r2SCAN+rVV10 gives a freestanding HfO2 membrane with (011) faces and 8 cation layers, derived from the antipolar orthorhombic Pbca polymorph (indices for (a, b, c) = (10.0, 5.2, 5.0) Å, 6 H2O(ads) per 72 Å² on each side) (remark: not checked against measurements; some molecules are loosely bound and turn easily; sensitive to the arrangement of H; the k-mesh can miss a band edge) a mean electron affinity χ of the two faces, referenced to the bulk conduction band minimum of 1.35 eV.
HSE06 on r2SCAN+rVV10 geometries gives a freestanding ZrO2 membrane with (100) faces and 6 cation layers, derived from the antipolar orthorhombic Pbca polymorph (Miller indices referred to a 10.1 × 5.3 × 5.1 Å cell, under -3% biaxial strain, clean surfaces) (remark: not checked against measurements; it may have no barrier to the lower form; only metastable; the k-mesh can miss a band edge) an electron affinity (EA) from the bulk conduction band minimum, higher-vacuum-level face of 3.29 eV and a bulk-referenced electron affinity (lower-vacuum-level side) of 3.25 eV.
HSE06 on r2SCAN+rVV10 geometries predicts that a free-standing fluorite (Fm-3m) CeO2(100) slab with 6 cation layers (HF coverage of 3 per 29 Å² on each side) (remark: not checked against measurements; some molecules are loosely bound and turn easily; sensitive to the arrangement of H; the k-mesh can miss a band edge) has a mean electron affinity χ of the two faces, referenced to the bulk conduction band minimum of 4.94 eV.
HSE06 on r2SCAN+rVV10 geometries gives a free-standing (100) slab of polar orthorhombic (Pca21) Hf0.5Zr0.5O2 with 6 cation layers ([001] polar axis, Hf and Zr on alternating atomic planes, H2O adsorbed on both surfaces at 2 per 26 Å² each) (remark: not checked against measurements; sensitive to the arrangement of H; the k-mesh can miss a band edge) a P− surface electron affinity of 1.55 eV.